We ran r2SCAN on ordered Hf0.2Zr0.8 [Immm] (+1% (010) biaxial strain) and found that its lowest Γ-point phonon frequency excluding acoustic modes (imaginary reported as negative) is 72.88 cm⁻¹.

When ScSb2 [I4/mcm] is calculated with MS-B86bl, the volume is 24.8 Å³/atom.

We ran PBEsol on Cd3BeN2O [P4/mmm] (constrained to the Ca3BeN2O lattice) and found that its average DOS within approximately ±0.2 eV of the Fermi level is 0.106 states/eV per atom.

We ran MACE-MPA-0 (machine-learned potential) on TiMo3 [Fm-3m] and found that its volume is 15.8 Å³/atom.

When InAl2NP2 [Imm2] is calculated with EV93, the electron band mass is 0.20 m0.

We ran LDA on In3Al2Ga2SbAs6 [Cm] (remark: doubtful: it includes the strain energy of another functional's geometry) and found that its energy of mixing ΔE_mix (reference states: In3Ga4SbAs6 and In3Al4SbAs6, both in space group Cm) is -1.433 meV atom⁻¹.

When Ga3BP4 [P-4m2] (+1.5% (001) biaxial strain) is calculated with rSCAN, the E_strain is 4.619 meV atom⁻¹ and the half-trace of the in-plane stress tensor (compression negative) is 2.652 GPa.

When LiRh2In [Fm-3m] is calculated with r²SCAN+SOC, the volume is 14.8 Å³/atom.